| Compound | Case | Functional | Remark | Result |
|---|---|---|---|---|
| fluorite CaF2 | complex of a Na dopant on a Ca site and an Y dopant on a Ca site, charge 0, atom: Y with 8 F at 2.22 to 2.30 Å, part of the defect | HSE06 ΔSCF on r2SCAN geometries | such values missed their lab check, which had only other elements | ΔE_B(Y 3d) relative to Y_Ca (q = +1) -0.58 eV |
| α-Al2O3 | complex of a Ga dopant on an Al site and an Y dopant on an Al site, charge 0, atom: Y with 6 O at 2.07 to 2.28 Å, part of the defect | PBEsol ΔSCF on r2SCAN geometries | such values missed their lab check, which had only other elements | ΔE_B(Y 3d) relative to Y_Al (q = 0) -0.01 eV |